Calculated properties

When Ga5Al3Sb4As4 [Amm2] (+1.5% uniaxial strain along [100]) is calculated with DFT (PBEsol) (remark: doubtful: the gap is so narrow that the bands may be crossed or inverted), the calculated lowest direct band-gap energy E_dir is 0.128 eV.
We ran DFT (r2SCAN) on Sc4Ba3O9 [R-3, #148] (+4.5% biaxial strain in (11-20), no Poisson relaxation) and found that its calculated lowest direct band-gap energy E_dir is 3.888 eV.